Simulation summary

Formula & Symmetry & Method & Result \\
\hline
HgBe$_3$S$_3$Se & R3m, no. 160 & DFT-PBEsol & lowest q = 0 optical phonon frequency ν$_{opt}$ (minus sign if imaginary) 35.99 cm-1 \\
intermetallic MnPd$_2$Ga & Fm-3m, no. 225 & optB86b-vdW & net magnetization 1.01 μB/atom \\